Calculated properties

## monoclinic ZrPdSe4 (#10), uniaxial [001] strain of -1.2%
rev-vdW-DF2 results
calculated Eg: 0.00 eV

## tetragonal InPb2NbO6 (#123)
SevenNet-l3i5 (machine-learned potential) results
minimum optical phonon frequency ω_min at the Γ point (imaginary modes negative): -240.2 cm⁻¹